Simulation summary

gaseous WBr3⁺, triplet, cation of: tungsten tribromide | ωB97X-D3(BJ) (remark: a ground state's spin is unsure) | shortest distance from the central tungsten atom to a ligand bromine atom 2.306 angstrom | longest W–Br distance from the central atom to a ligand 2.326 angstrom | θ_min(Br–W–Br) 115 degrees | largest bromine–tungsten–bromine bond angle 130 degrees